compound, symmetry, system, theory, remark, energy of formation [eV per atom]
ordered Mg₀.₆₂₅Zn₀.₃₇₅Se₀.₇₅Te₀.₂₅, No. 1, ordered P1 structure with 58% unlike-atom pairs, DFT-PBEsol, doubtful: it includes the strain energy of another functional's geometry, -0.90